{"formula": "Mg5PdAg2", "sg": "Pbam", "xc": "r2SCAN", "remark": "metallic, and in good metals electrons carry most of the heat", "bulk-to-shear modulus ratio": 3.21, "P-wave velocity VP [km/s]": 4.27, "shear wave velocity [km/s]": 2.00, "average sound velocity [km/s]": 2.26, "θ_Debye [K]": 255, "amorphous limit of the lattice thermal conductivity [W/(m·K)]": 0.66}
{"formula": "CoV2O6", "sg": "C2/c", "xc": "r2SCAN+U", "bulk-to-shear modulus ratio": 2.11, "P-wave velocity VP [km/s]": 5.53, "shear wave velocity [km/s]": 2.98, "average sound velocity [km/s]": 3.33, "θ_Debye [K]": 418, "amorphous limit of the lattice thermal conductivity [W/(m·K)]": 1.1}
{"formula": "C14H13Ag2NO5P2", "sg": "P-1", "xc": "r2SCAN+rVV10", "bulk-to-shear modulus ratio": 3.13, "P-wave velocity VP [km/s]": 2.91, "shear wave velocity [km/s]": 1.38, "average sound velocity [km/s]": 1.55, "θ_Debye [K]": 209, "amorphous limit of the lattice thermal conductivity [W/(m·K)]": 0.65}
{"formula": "CaFeNiAs2", "sg": "I-4m2", "xc": "r2SCAN", "remark": "metallic, and in good metals electrons carry most of the heat", "bulk-to-shear modulus ratio": 2.31, "P-wave velocity VP [km/s]": 4.22, "shear wave velocity [km/s]": 2.21, "average sound velocity [km/s]": 2.47, "θ_Debye [K]": 284, "amorphous limit of the lattice thermal conductivity [W/(m·K)]": 0.72}
{"formula": "V5RhPt4", "sg": "P4/mmm", "xc": "r2SCAN", "remark": "metallic, and in good metals electrons carry most of the heat", "bulk-to-shear modulus ratio": 1.74, "P-wave velocity VP [km/s]": 5.42, "shear wave velocity [km/s]": 3.09, "average sound velocity [km/s]": 3.44, "θ_Debye [K]": 424, "amorphous limit of the lattice thermal conductivity [W/(m·K)]": 1.1}
{"formula": "Ca9Sn3N2", "sg": "P-3m1", "xc": "r2SCAN", "remark": "metallic, and in good metals electrons carry most of the heat", "bulk-to-shear modulus ratio": 1.56, "P-wave velocity VP [km/s]": 4.88, "shear wave velocity [km/s]": 2.87, "average sound velocity [km/s]": 3.19, "θ_Debye [K]": 321, "amorphous limit of the lattice thermal conductivity [W/(m·K)]": 0.68}
{"formula": "CsAsF4", "sg": "P21", "xc": "r2SCAN", "bulk-to-shear modulus ratio": 2.57, "P-wave velocity VP [km/s]": 2.44, "shear wave velocity [km/s]": 1.23, "average sound velocity [km/s]": 1.38, "θ_Debye [K]": 149, "amorphous limit of the lattice thermal conductivity [W/(m·K)]": 0.36}
{"formula": "InSiSe", "sg": "R-3m", "xc": "r2SCAN+rVV10", "bulk-to-shear modulus ratio": 1.68, "P-wave velocity VP [km/s]": 3.76, "shear wave velocity [km/s]": 2.17, "average sound velocity [km/s]": 2.41, "θ_Debye [K]": 241, "amorphous limit of the lattice thermal conductivity [W/(m·K)]": 0.51}
{"formula": "Mn2NiGe", "sg": "P4/mmm", "xc": "r2SCAN", "remark": "metallic, and in good metals electrons carry most of the heat", "bulk-to-shear modulus ratio": 1.62, "P-wave velocity VP [km/s]": 5.24, "shear wave velocity [km/s]": 3.05, "average sound velocity [km/s]": 3.38, "θ_Debye [K]": 427, "amorphous limit of the lattice thermal conductivity [W/(m·K)]": 1.1}
{"formula": "Ca3InBi2N", "sg": "Immm", "xc": "r2SCAN+rVV10", "remark": "metallic, and in good metals electrons carry most of the heat", "bulk-to-shear modulus ratio": 2.13, "P-wave velocity VP [km/s]": 3.68, "shear wave velocity [km/s]": 1.98, "average sound velocity [km/s]": 2.21, "θ_Debye [K]": 223, "amorphous limit of the lattice thermal conductivity [W/(m·K)]": 0.49}
{"formula": "CuC4N2H4Cl2", "sg": "C2/m", "xc": "r2SCAN+rVV10", "bulk-to-shear modulus ratio": 1.89, "P-wave velocity VP [km/s]": 4.45, "shear wave velocity [km/s]": 2.48, "average sound velocity [km/s]": 2.76, "θ_Debye [K]": 367, "amorphous limit of the lattice thermal conductivity [W/(m·K)]": 1.0}
{"formula": "Ti9InAl2", "sg": "P4/mmm", "xc": "r2SCAN", "remark": "metallic, and in good metals electrons carry most of the heat", "bulk-to-shear modulus ratio": 1.63, "P-wave velocity VP [km/s]": 6.18, "shear wave velocity [km/s]": 3.59, "average sound velocity [km/s]": 3.98, "θ_Debye [K]": 460, "amorphous limit of the lattice thermal conductivity [W/(m·K)]": 1.1}